## titanium silicon carbide in contact with 4H-SiC (0001)
r²SCAN results
γ_int: 0.82 J m-2

## NbO on SiGe(110)
r²SCAN results
γ_int: 0.34 J m-2

## pentatantalum trisilicide in contact with indium arsenide (001)
r²SCAN results
γ_int: 0.89 J m-2

## ruthenium in contact with InAlP2 (110)
r²SCAN results
γ_int: 1.02 J m-2

## niobium monosulfide in contact with gallium nitride (0001)
r²SCAN results
γ_int: 1.05 J m-2

## α-FeSi2 on β-Ga2O3(100)
r²SCAN results
γ_int: -0.11 J m-2

## TaPd3 in contact with gallium antimonide (110)
r²SCAN results
γ_int: 0.05 J m-2

## Er3Si5 in contact with silicon (110), with Mg segregation
r²SCAN results
γ_int: 0.49 J m-2

## calcium in contact with aluminum nitride (10-10)
r²SCAN results
γ_int: 1.33 J m-2

## AuPb2 in contact with zinc oxide (0001)
r²SCAN results
γ_int: 0.95 J m-2

## YIr2 in contact with diamond (110)
r²SCAN results
γ_int: 4.55 J m-2

## LaPd3 on β-Ga2O3(001)
r²SCAN results
γ_int: -0.47 J m-2